Mn3WN4 (space group Pmn21) / r2SCAN meta-GGA / mean atomic volume: 12.7 Å³ per atom
LiSrLa3ZnSb2O12 (space group P21) / r2SCAN meta-GGA / mean atomic volume: 12.8 Å³ per atom